DFT-PBEsol gives Sb replacing Se (Sb_Se) in alpha-BiSeO3Cl (substitution level 1/4) a ΔE_sub of 0.2 eV.

r2SCAN+SOC predicts that WSi2C3 in Imm2 has an average DOS within approximately ±0.2 eV of the Fermi level of 0.363 states/eV per atom.